Calculated properties

Calculations on Ag2Nb3S6Te [Amm2] (+3% biaxial strain in the (001) plane, other dimensions held) with DFT (PBEsol) yield a N(E) within ~0.4 eV of E_F of 0.386 states/eV per atom, a strain energy E_s of 22.16 meV/atom and a mean biaxial stress (tension positive) of 5.844 GPa.

With r2SCAN meta-GGA, we obtain for NbHf7C4 [R3m] a N(E) within ~0.4 eV of E_F of 0.396 states/eV per atom.

With r2SCAN meta-GGA, we obtain for IrRuO4 [P-421m] (ε_biax = -3% in the (110) plane) a N(E) within ~0.4 eV of E_F of 0.442 states/eV per atom, a strain energy E_s of 47.50 meV/atom and a mean biaxial stress (tension positive) of -24.97 GPa.

With revTPSS, we obtain for Ni3GeSi2 [Pmm2] a N(E) within ~0.4 eV of E_F of 0.302 states/eV per atom.

Calculations on WSnS2Se2 [P3m1] with DFT-LDA yield a N(E) within ~0.4 eV of E_F of 0.265 states/eV per atom.

With DFT-LDA, we obtain for Co6Ir [P-3m1] a N(E) within ~0.4 eV of E_F of 1.206 states/eV per atom, a spin polarization around the Fermi energy of -15.03 % and a largest local spin magnetic moment μ_spin of 1.546 μ_B.

Calculations on PtMnSb [P42/mmc] with DFT (PBEsol) (remark: doubtful) yield a N(E) within ~0.4 eV of E_F of 0.496 states/eV per atom.

With DFT-LDA, we obtain for SrMgPt6O8 [Pm-3] (on the lattice of CaMgPt6O8) (remark: doubtful) a N(E) within ~0.4 eV of E_F of 0.222 states/eV per atom.

With DFT (PBEsol), we obtain for CrNb3Ti2N6 [P3m1] (-2% uniaxial strain parallel to [11-20]) a N(E) within ~0.4 eV of E_F of 0.431 states/eV per atom, a spin polarization around the Fermi energy of 0.94 %, a largest local spin magnetic moment μ_spin of 2.178 μ_B, a strain energy E_s of 4.955 meV/atom and a stress along the uniaxial loading direction (positive for tension) of -7.766 GPa.

Calculations on LiNbS2 [P-6m2] with DFT (PBEsol) yield a N(E) within ~0.4 eV of E_F of 0.327 states/eV per atom.

Calculations on Mo3Nb [P2/m] with r2SCAN meta-GGA yield a N(E) within ~0.4 eV of E_F of 0.471 states/eV per atom.

Calculations on FeMgO2 [Pmmm] with DFT (PBEsol) (remark: doubtful) yield a N(E) within ~0.4 eV of E_F of 0.697 states/eV per atom.

With DFT (PBE), we obtain for HfZr5N6 [P-6m2] (+2.4% biaxial strain in the (11-20) plane) a N(E) within ~0.4 eV of E_F of 0.308 states/eV per atom, a strain energy E_s of 21.99 meV/atom and a mean biaxial stress (tension positive) of 11.95 GPa.

With optB88-vdW, we obtain for TaW3S7Se [P3m1] (+4.5% shear strain between [1-100] and [0001]) a N(E) within ~0.4 eV of E_F of 0.177 states/eV per atom.

Calculations on W3TaS8 [Pmm2] (at 4 GPa) with optB88-vdW yield a N(E) within ~0.4 eV of E_F of 0.212 states/eV per atom.

Calculations on TaWTi2N4 [P3m1] (+1.6% uniaxial strain along [0001]) with DFT (PBEsol) yield a N(E) within ~0.4 eV of E_F of 0.401 states/eV per atom, a strain energy E_s of 4.601 meV/atom and a stress along the uniaxial loading direction (positive for tension) of 9.917 GPa.

With r2SCAN meta-GGA, we obtain for Ga8CuY2 [P4/mmm] a N(E) within ~0.4 eV of E_F of 0.350 states/eV per atom.

With DFT (PBE), we obtain for Pb3Ge13 [P3m1] (sheared by +0.75% between the [1-100] and [0001] axes) a N(E) within ~0.4 eV of E_F of 0.182 states/eV per atom, a strain energy E_s of 0.107 meV/atom and a shearing stress of 0.170 GPa.

Calculations on Ta3RuO8 [Cm] (at 6 GPa) with DFT (PBEsol) yield a N(E) within ~0.4 eV of E_F of 0.148 states/eV per atom.

Calculations on Al4In2N3Sb3 [P3m1] (at 6 GPa) with rVV10+SOC yield a N(E) within ~0.4 eV of E_F of 0.278 states/eV per atom.

With PBE+U, we obtain for VIr2RuO8 [Cmm2] (with the lattice vectors of RuIr2NbO8) a N(E) within ~0.4 eV of E_F of 0.577 states/eV per atom, a spin polarization around the Fermi energy of 12.80 % and a largest local spin magnetic moment μ_spin of 0.216 μ_B.

Calculations on MnCu7As4 [P-42m] (at 1 GPa) with DFT (PBE) yield a N(E) within ~0.4 eV of E_F of 0.350 states/eV per atom, a spin polarization around the Fermi energy of 27.11 % and a largest local spin magnetic moment μ_spin of 2.834 μ_B.

Calculations on Al5InN3As3 [P3m1] (at 6 GPa) with DFT (PBE) yield a N(E) within ~0.4 eV of E_F of 0.235 states/eV per atom.

With MS2, we obtain for Si3Sb4 [Fd-3m] a N(E) within ~0.4 eV of E_F of 0.576 states/eV per atom.